At the r2SCAN level, BiSrO2I [Cmcm, no. 63] shows a root-mean-square displacement of Sr along one axis at 298 K of 0.100 Å, a root-mean-square displacement of Bi along one axis at 298 K of 0.091 Å, a root-mean-square displacement of O along one axis at 298 K of 0.102 Å and a root-mean-square displacement of I along one axis at 298 K of 0.127 Å. At the r2SCAN level, YNaS2 [R-3m, no. 166] shows a root-mean-square displacement of Na along one axis at 298 K of 0.131 Å, a root-mean-square displacement of Y along one axis at 298 K of 0.085 Å and a root-mean-square displacement of S along one axis at 298 K of 0.089 Å.